Compound, Symmetry, Case, Method, Remark, Result
MgZr2Ti, P4/mmm, -, SOGGA, doubtful, mean Fermi velocity 2.627 10⁵ m/s
indium zirconium telluride (In2ZrTe3), C2/m, "(010) surface plane, thickness t = 19.2 Å", LDA, -, work function 4.3 eV
Sc-Cu-Ga compound ScCuGa2, Cmcm, "(001) surface plane, thickness t = 9.5 Å", r2SCAN, -, surface energy 1.7 J/m²
barium zirconium titanium nitride (Ba2ZrTiN4), P4mm, "neutral vacancy on the N sublattice (next to 1 Ti), 32-atom supercell", PBEsol, -, mean outward shift of the defect site's first shell of neighbours 0.218 Å; largest shift of a host atom 0.218 Å
Ag2AsS3, Imm2, -, PET-OMAD-S (machine-learned potential), without LO-TO splitting, top optical phonon 365 cm⁻¹
YHOSe(010), P21/m, thickness t = 11.8 Å, r2SCAN+D3(BJ), -, computed band gap 2.8 eV
niobium zinc tin carbide (Nb4ZnSnC2), P-6m2, "Cd substitutional on Zn, site fraction 1/4", PBEsol, -, density of states within about 0.4 eV of the Fermi level 0.481 states/eV per atom
V-Ru compound VRu3, P63/mmc, "(0001) surface plane, thickness t = 4.2 Å", r2SCAN+SOC, -, computed band gap 0.0 eV